Compound & Symmetry & System & Functional & Enthalpy of dissolution per Te atom [eV] & Tellurium solution energy E$_{sol}$ at saturation [eV] & Change in crystal volume on incorporating a single tellurium impurity [Å^3] \\
\hline
rhombohedral Zr$_2$CN & R$\bar{3}$m & dilute Te dopant & r²SCAN & 4.69 & 5.54 & 23.6 \\